Within r2SCAN ΔSCF on r2SCAN+rVV10 geometries, a surface Y atom (bonded to 5 O, and to S of the adsorbate; 1.4 Å below the adsorbate-free surface's top heavy atom; one of 3 alike) beside reacted EtSH (split into C2H5S (on Y) and H (on O)) on fluorinated bixbyite Y2O3(111), with 3.1 bridging F per nm² (coverage 0.52 per nm²) (remark: its lab check passed, but had no case like this; its calibration, in a metal, may not carry over; other products may be lower; less sure for a transition metal in a compound) is found to have a core-level Y 3d5/2 binding energy (from the vacuum level of the adsorbate-free surface, calibrated to one measured line) of 161.27 eV.